First-principles data

1. Ag₇Cu (space group I4/mmm, #139): GFN1-xTB (tight binding) elastic constant C44 28.96 GPa, Poisson's ratio (Hill average) 0.405, longitudinal speed of sound in a polycrystal 3.878 km/s, transverse speed of sound in a polycrystal 1.553 km/s, elastic Debye temperature 198.7 K
2. MoTa₇ (space group R3̄m, #166): PET-OMat-S (machine-learned potential) elastic constant C44 40.26 GPa, Poisson's ratio (Hill average) 0.409, longitudinal speed of sound in a polycrystal 3.907 km/s, transverse speed of sound in a polycrystal 1.536 km/s, elastic Debye temperature 198.0 K
3. CaGeTe₂ (space group P4/mmm, #123): HSE06 elastic constant C44 17.17 GPa, Poisson's ratio (Hill average) 0.238, longitudinal speed of sound in a polycrystal 4.040 km/s, transverse speed of sound in a polycrystal 2.369 km/s, elastic Debye temperature 252.5 K
4. AuBa₆Ni (space group P3̄1c, #163), constrained to the Ba₆NiCu lattice: PET-OMat-S (machine-learned potential) elastic constant C44 7.21 GPa, Poisson's ratio (Hill average) 0.271, longitudinal speed of sound in a polycrystal 2.263 km/s, transverse speed of sound in a polycrystal 1.269 km/s, elastic Debye temperature 114.2 K
5. Sc3CoIn3Ge2 (space group P-62m): PET-OMat-S (machine-learned potential) elastic constant C44 58.36 GPa, Poisson's ratio (Hill average) 0.268, longitudinal speed of sound in a polycrystal 4.756 km/s, transverse speed of sound in a polycrystal 2.678 km/s, elastic Debye temperature 328.9 K
6. Ta6Ni7 (space group R-3m): EAM (force field) elastic constant C44 34.94 GPa, Poisson's ratio (Hill average) 0.356, longitudinal speed of sound in a polycrystal 4.070 km/s, transverse speed of sound in a polycrystal 1.926 km/s, elastic Debye temperature 270.0 K
7. BaSb (space group P6̄2m, #189): PBEsol elastic constant C44 20.59 GPa, Poisson's ratio (Hill average) 0.300, longitudinal speed of sound in a polycrystal 3.125 km/s, transverse speed of sound in a polycrystal 1.670 km/s, elastic Debye temperature 160.2 K
8. ScVB2O6 (space group R-3): PET-OMat-S (machine-learned potential) elastic constant C44 69.95 GPa, Poisson's ratio (Hill average) 0.296, longitudinal speed of sound in a polycrystal 8.689 km/s, transverse speed of sound in a polycrystal 4.676 km/s, elastic Debye temperature 724.9 K
9. CoFe₄Ga₂ (space group R3̄m, #166): MACE-MPA-0 (machine-learned potential) elastic constant C44 62.57 GPa, Poisson's ratio (Hill average) 0.300, longitudinal speed of sound in a polycrystal 5.481 km/s, transverse speed of sound in a polycrystal 2.931 km/s, elastic Debye temperature 422.9 K
10. Mg4Bi2N (space group I4/mmm): PET-OMat-S (machine-learned potential) elastic constant C44 20.45 GPa, Poisson's ratio (Hill average) 0.317, longitudinal speed of sound in a polycrystal 3.884 km/s, transverse speed of sound in a polycrystal 2.011 km/s, elastic Debye temperature 243.0 K
11. Bi₂In₅PSb₂ (space group I4̄m2, #119): MACE-MPA-0 (machine-learned potential) elastic constant C44 17.42 GPa, Poisson's ratio (Hill average) 0.353, longitudinal speed of sound in a polycrystal 3.125 km/s, transverse speed of sound in a polycrystal 1.491 km/s, elastic Debye temperature 152.4 K
12. Zr4GaPbC2 (space group P-6m2): SevenNet-l3i5 (machine-learned potential) elastic constant C44 59.61 GPa, Poisson's ratio (Hill average) 0.285, longitudinal speed of sound in a polycrystal 5.073 km/s, transverse speed of sound in a polycrystal 2.779 km/s, elastic Debye temperature 352.2 K
13. LaFe2Zn2C (space group P4/mmm), on the lattice of LaRu2Zn2C: r2SCAN elastic constant C44 67.85 GPa, largest spin moment on one atom 2.654 μB
14. Cd₄SSe₂Te (space group P4̄m2, #115): Stillinger-Weber (force field) elastic constant C44 33.56 GPa, Poisson's ratio (Hill average) 0.265, longitudinal speed of sound in a polycrystal 3.986 km/s, transverse speed of sound in a polycrystal 2.253 km/s, elastic Debye temperature 244.5 K
15. Cd₆HgTe₇ (space group I4̄m2, #119): Stillinger-Weber (force field) elastic constant C44 22.51 GPa, Poisson's ratio (Hill average) 0.305, longitudinal speed of sound in a polycrystal 3.317 km/s, transverse speed of sound in a polycrystal 1.757 km/s, elastic Debye temperature 180.6 K
16. CuNiPt₆ (space group I4/mmm, #139): MACE-MPA-0 (machine-learned potential) elastic constant C44 86.00 GPa, Poisson's ratio (Hill average) 0.362, longitudinal speed of sound in a polycrystal 4.216 km/s, transverse speed of sound in a polycrystal 1.960 km/s, elastic Debye temperature 268.5 K
17. BeCd₆S₇ (space group R3, #146): PET-OMAD-S+D3(BJ) (machine-learned potential) elastic constant C44 17.42 GPa, Poisson's ratio (Hill average) 0.366, longitudinal speed of sound in a polycrystal 4.426 km/s, transverse speed of sound in a polycrystal 2.036 km/s, elastic Debye temperature 243.3 K
18. Cd₂Ga₂O₅ (space group R3m, #160): MACE-MPA-0 (machine-learned potential) elastic constant C44 22.92 GPa, Poisson's ratio (Hill average) 0.415, longitudinal speed of sound in a polycrystal 5.037 km/s, transverse speed of sound in a polycrystal 1.916 km/s, elastic Debye temperature 274.2 K
19. Fe₄HfPd (space group F4̄3m, #216): HSE06 elastic constant C44 78.18 GPa, largest spin moment on one atom 2.998 μB, Poisson's ratio (Hill average) 0.278, longitudinal speed of sound in a polycrystal 4.915 km/s, transverse speed of sound in a polycrystal 2.727 km/s, elastic Debye temperature 372.5 K
20. Mn2Fe3Pt5 (space group P4/mmm), on the lattice of Mn2Fe3Ni5: MACE-MPA-0 (machine-learned potential) elastic constant C44 271.5 GPa, Poisson's ratio (Hill average) 0.291, longitudinal speed of sound in a polycrystal 6.411 km/s, transverse speed of sound in a polycrystal 3.478 km/s, elastic Debye temperature 511.2 K
21. CoNi₂Zn (space group P4/mmm, #123): PET-OMat-S (machine-learned potential) elastic constant C44 110.3 GPa, Poisson's ratio (Hill average) 0.307, longitudinal speed of sound in a polycrystal 5.608 km/s, transverse speed of sound in a polycrystal 2.961 km/s, elastic Debye temperature 437.4 K
22. AsSSc (space group P4/nmm, #129): PET-OMat-S (machine-learned potential) elastic constant C44 37.29 GPa, Poisson's ratio (Hill average) 0.255, longitudinal speed of sound in a polycrystal 5.893 km/s, transverse speed of sound in a polycrystal 3.379 km/s, elastic Debye temperature 423.6 K
23. OsPdSc₂ (space group P4/mmm, #123), constrained to the Sc₂OsNi lattice: PET-OMat-S (machine-learned potential) elastic constant C44 68.02 GPa, Poisson's ratio (Hill average) 0.314, longitudinal speed of sound in a polycrystal 5.192 km/s, transverse speed of sound in a polycrystal 2.705 km/s, elastic Debye temperature 354.9 K
24. Co3Sn2Sb (space group P4/mmm): PET-OMat-S (machine-learned potential) elastic constant C44 6.51 GPa, Poisson's ratio (Hill average) 0.438, longitudinal speed of sound in a polycrystal 3.541 km/s, transverse speed of sound in a polycrystal 1.173 km/s, elastic Debye temperature 157.7 K
25. wurtzite CdTe: PET-MAD-S 1.6 (machine-learned potential) elastic constant C44 10.95 GPa, Poisson's ratio (Hill average) 0.343, longitudinal speed of sound in a polycrystal 3.138 km/s, transverse speed of sound in a polycrystal 1.532 km/s, elastic Debye temperature 156.3 K; vs experiment: CdTe (F-43m): longitudinal speed of sound 3.08 km/s, Debye temperature 164 K (from elastic constants); CdTe (zincblende, F-43m): Poisson's ratio 0.41, transverse speed of sound 1.7 km/s (300 K)
26. Ca2Rh3Zn (space group R-3m): PET-MAD-S 1.6 (machine-learned potential) elastic constant C44 39.37 GPa, Poisson's ratio (Hill average) 0.320, longitudinal speed of sound in a polycrystal 5.067 km/s, transverse speed of sound in a polycrystal 2.606 km/s, elastic Debye temperature 333.7 K
27. Ga₃Rh₂RuSc₃ (space group P6̄2m, #189): SevenNet-l3i5 (machine-learned potential) elastic constant C44 20.16 GPa, Poisson's ratio (Hill average) 0.423, longitudinal speed of sound in a polycrystal 4.753 km/s, transverse speed of sound in a polycrystal 1.734 km/s, elastic Debye temperature 229.8 K
28. CuPdZr₂ (space group P4/mmm, #123): PET-OMAD-S (machine-learned potential) elastic constant C44 42.63 GPa, Poisson's ratio (Hill average) 0.431, longitudinal speed of sound in a polycrystal 4.241 km/s, transverse speed of sound in a polycrystal 1.474 km/s, elastic Debye temperature 192.7 K
29. InSc₂Ti (space group P4/mmm, #123), constrained to the Sc₂ZrIn lattice: PET-OMat-S (machine-learned potential) elastic constant C44 54.20 GPa, Poisson's ratio (Hill average) 0.280, longitudinal speed of sound in a polycrystal 4.479 km/s, transverse speed of sound in a polycrystal 2.476 km/s, elastic Debye temperature 287.9 K
30. TiFe5 (space group F-43m): PBEsol elastic constant C44 114.0 GPa, largest spin moment on one atom 2.818 μB, Poisson's ratio (Hill average) 0.280, longitudinal speed of sound in a polycrystal 6.429 km/s, transverse speed of sound in a polycrystal 3.555 km/s, elastic Debye temperature 517.9 K
31. Ni8Mg (space group I4/mmm): MACE-MPA-0 (machine-learned potential) elastic constant C44 111.4 GPa, Poisson's ratio (Hill average) 0.299, longitudinal speed of sound in a polycrystal 5.706 km/s, transverse speed of sound in a polycrystal 3.055 km/s, elastic Debye temperature 451.0 K
32. RuY (space group Pm3̄m, #221): PBEsol elastic constant C44 40.01 GPa, Poisson's ratio (Hill average) 0.321, longitudinal speed of sound in a polycrystal 4.791 km/s, transverse speed of sound in a polycrystal 2.462 km/s, elastic Debye temperature 308.2 K